Calculations on Cu5Sn in R32 with MACE-MPA-0 (machine-learned potential) (remark: without LO-TO splitting) yield a top zone-centre optical mode of 220 cm^-1.
With DFT (LDA), we obtain for orthorhombic AlAgSeTe in I2_12_12_1, no. 24 (remark: doubtful: it includes the strain energy of another functional's geometry) a formation energy from the elements of -0.40 eV/atom.